{"compound": "Ca₂CoPt₃", "space_group": "R3̄m", "method": "PET-OMat-S (machine-learned potential)", "remark": "not the ground state", "elastic modulus C44 [GPa]": 39.49, "ν (Hill average)": 0.292, "polycrystalline longitudinal sound velocity [km s⁻¹]": 4.088, "speed of sound (shear waves, polycrystal) [km s⁻¹]": 2.215, "elastic-constant Debye temperature TD [K]": 280.9}
{"compound": "half-Heusler TaCoSn", "space_group": "F-43m", "method": "PBEsol", "elastic modulus C44 [GPa]": 81.14, "ν (Hill average)": 0.282, "polycrystalline longitudinal sound velocity [km s⁻¹]": 5.120, "speed of sound (shear waves, polycrystal) [km s⁻¹]": 2.821, "elastic-constant Debye temperature TD [K]": 363.8}
{"compound": "ZnAg₂SiTe₄", "space_group": "I4̄2m", "method": "PBEsol", "elastic modulus C44 [GPa]": 23.09, "ν (Hill average)": 0.351, "polycrystalline longitudinal sound velocity [km s⁻¹]": 3.516, "speed of sound (shear waves, polycrystal) [km s⁻¹]": 1.684, "elastic-constant Debye temperature TD [K]": 183.4}
{"compound": "Sr2Ag2NiO2Se2", "space_group": "I4/mmm", "method": "PET-OMat-S (machine-learned potential)", "elastic modulus C44 [GPa]": 31.99, "ν (Hill average)": 0.283, "polycrystalline longitudinal sound velocity [km s⁻¹]": 4.205, "speed of sound (shear waves, polycrystal) [km s⁻¹]": 2.312, "elastic-constant Debye temperature TD [K]": 289.6}
{"compound": "Ir₅Au", "space_group": "P4/mmm", "method": "PET-OMat-S (machine-learned potential)", "elastic modulus C44 [GPa]": 119.7, "ν (Hill average)": 0.298, "polycrystalline longitudinal sound velocity [km s⁻¹]": 4.568, "speed of sound (shear waves, polycrystal) [km s⁻¹]": 2.450, "elastic-constant Debye temperature TD [K]": 329.8}
{"compound": "ordered TiS₀.₂₅Te₁.₇₅", "space_group": "P3m1", "method": "rVV10", "elastic modulus C44 [GPa]": 6.97, "ν (Hill average)": 0.316}
{"compound": "Rb₄ZnAs₂", "space_group": "R3̄m", "method": "PET-MAD-S 1.6 (machine-learned potential)", "elastic modulus C44 [GPa]": 4.59, "ν (Hill average)": 0.304, "polycrystalline longitudinal sound velocity [km s⁻¹]": 2.689, "speed of sound (shear waves, polycrystal) [km s⁻¹]": 1.426, "elastic-constant Debye temperature TD [K]": 137.9}
{"compound": "Ag2GaAlS4", "space_group": "I-4", "method": "PET-OMat-S+D3(BJ) (machine-learned potential)", "elastic modulus C44 [GPa]": 20.19, "ν (Hill average)": 0.388, "polycrystalline longitudinal sound velocity [km s⁻¹]": 4.597, "speed of sound (shear waves, polycrystal) [km s⁻¹]": 1.967, "elastic-constant Debye temperature TD [K]": 239.9}
{"compound": "NaLiMgTe₂", "space_group": "P3m1", "method": "PET-OMat-S (machine-learned potential)", "elastic modulus C44 [GPa]": 7.95, "ν (Hill average)": 0.293, "polycrystalline longitudinal sound velocity [km s⁻¹]": 3.221, "speed of sound (shear waves, polycrystal) [km s⁻¹]": 1.744, "elastic-constant Debye temperature TD [K]": 189.2}
{"compound": "Ti3MoC2As2", "space_group": "P3m1", "method": "PBEsol", "elastic modulus C44 [GPa]": 181.1, "ν (Hill average)": 0.232, "polycrystalline longitudinal sound velocity [km s⁻¹]": 7.519, "speed of sound (shear waves, polycrystal) [km s⁻¹]": 4.439, "elastic-constant Debye temperature TD [K]": 624.9}
{"compound": "Y3OsZn2", "space_group": "P4/mmm", "method": "PET-OMat-S (machine-learned potential)", "elastic modulus C44 [GPa]": 41.04, "ν (Hill average)": 0.282, "polycrystalline longitudinal sound velocity [km s⁻¹]": 4.019, "speed of sound (shear waves, polycrystal) [km s⁻¹]": 2.216, "elastic-constant Debye temperature TD [K]": 262.6}
{"compound": "SrBaBr2", "space_group": "R-3m", "method": "MACE-MPA-0 (machine-learned potential)", "remark": "doubtful: it relaxed to a cell whose proportions differ from the given one's by over 8%", "elastic modulus C44 [GPa]": 1.05, "ν (Hill average)": 0.385, "polycrystalline longitudinal sound velocity [km s⁻¹]": 1.996, "speed of sound (shear waves, polycrystal) [km s⁻¹]": 0.864, "elastic-constant Debye temperature TD [K]": 78.90}
{"compound": "VMnRu₂", "space_group": "P4/mmm", "method": "MACE-MPA-0 (machine-learned potential)", "elastic modulus C44 [GPa]": 117.3, "ν (Hill average)": 0.314, "polycrystalline longitudinal sound velocity [km s⁻¹]": 6.075, "speed of sound (shear waves, polycrystal) [km s⁻¹]": 3.163, "elastic-constant Debye temperature TD [K]": 441.7}
{"compound": "Ta₄CoP", "space_group": "I422", "method": "PET-OMat-S (machine-learned potential)", "elastic modulus C44 [GPa]": 115.3, "ν (Hill average)": 0.285, "polycrystalline longitudinal sound velocity [km s⁻¹]": 4.983, "speed of sound (shear waves, polycrystal) [km s⁻¹]": 2.732, "elastic-constant Debye temperature TD [K]": 363.1}
{"compound": "Cu₂IrHg", "space_group": "P4/mmm", "method": "PET-OMAD-S (machine-learned potential)", "elastic modulus C44 [GPa]": 82.30, "ν (Hill average)": 0.350, "polycrystalline longitudinal sound velocity [km s⁻¹]": 4.112, "speed of sound (shear waves, polycrystal) [km s⁻¹]": 1.973, "elastic-constant Debye temperature TD [K]": 273.8}
{"compound": "Be2Hg2Se3Te", "space_group": "R3m", "method": "PET-MAD-S 1.6 (machine-learned potential)", "elastic modulus C44 [GPa]": 13.21, "ν (Hill average)": 0.351, "polycrystalline longitudinal sound velocity [km s⁻¹]": 3.354, "speed of sound (shear waves, polycrystal) [km s⁻¹]": 1.606, "elastic-constant Debye temperature TD [K]": 185.5}
{"compound": "Ga₅N₃P₂", "space_group": "R3m", "method": "PET-MAD-S 1.6 (machine-learned potential)", "elastic modulus C44 [GPa]": 64.46, "ν (Hill average)": 0.263, "Vickers hardness (empirical model) [GPa]": 10.74, "polycrystalline longitudinal sound velocity [km s⁻¹]": 6.558, "speed of sound (shear waves, polycrystal) [km s⁻¹]": 3.717, "elastic-constant Debye temperature TD [K]": 503.5}
{"compound": "LiZrPtIn", "space_group": "F4̄3m", "method": "AM05", "elastic modulus C44 [GPa]": 100.1, "ν (Hill average)": 0.271, "polycrystalline longitudinal sound velocity [km s⁻¹]": 4.801, "speed of sound (shear waves, polycrystal) [km s⁻¹]": 2.691, "elastic-constant Debye temperature TD [K]": 346.9}
{"compound": "Cr2In", "space_group": "I4/mmm", "method": "PET-OMat-S (machine-learned potential)", "elastic modulus C44 [GPa]": 85.29, "ν (Hill average)": 0.191, "polycrystalline longitudinal sound velocity [km s⁻¹]": 4.604, "speed of sound (shear waves, polycrystal) [km s⁻¹]": 2.846, "elastic-constant Debye temperature TD [K]": 380.5}
{"compound": "SrLaPd₂As₂", "space_group": "P3̄m1", "method": "PET-OMat-S (machine-learned potential)", "elastic modulus C44 [GPa]": 25.82, "ν (Hill average)": 0.334, "polycrystalline longitudinal sound velocity [km s⁻¹]": 3.957, "speed of sound (shear waves, polycrystal) [km s⁻¹]": 1.976, "elastic-constant Debye temperature TD [K]": 230.3}
{"compound": "Ga₃Al₂P₄N", "space_group": "R3m", "method": "PBEsol", "elastic modulus C44 [GPa]": 43.20, "ν (Hill average)": 0.285, "Vickers hardness (empirical model) [GPa]": 6.968, "polycrystalline longitudinal sound velocity [km s⁻¹]": 6.530, "speed of sound (shear waves, polycrystal) [km s⁻¹]": 3.579, "elastic-constant Debye temperature TD [K]": 449.3}
{"compound": "ordered Ga₁.₅Al₁.₅BSb₄", "space_group": "R3m", "method": "PET-MAD-S 1.6 (machine-learned potential)", "elastic modulus C44 [GPa]": 31.70, "ν (Hill average)": 0.246, "Vickers hardness (empirical model) [GPa]": 5.250, "polycrystalline longitudinal sound velocity [km s⁻¹]": 4.513, "speed of sound (shear waves, polycrystal) [km s⁻¹]": 2.619, "elastic-constant Debye temperature TD [K]": 290.9}
{"compound": "ordered GaP₀.₈As₀.₂", "space_group": "I4̄", "method": "GFN1-xTB (tight binding)", "elastic modulus C44 [GPa]": 46.78, "ν (Hill average)": 0.266, "Vickers hardness (empirical model) [GPa]": 5.574, "polycrystalline longitudinal sound velocity [km s⁻¹]": 5.388, "speed of sound (shear waves, polycrystal) [km s⁻¹]": 3.040, "elastic-constant Debye temperature TD [K]": 355.3}
{"compound": "GeBiTe₃", "space_group": "R3̄", "method": "PET-OMat-S+D3(BJ) (machine-learned potential)", "elastic modulus C44 [GPa]": 14.48, "ν (Hill average)": 0.279}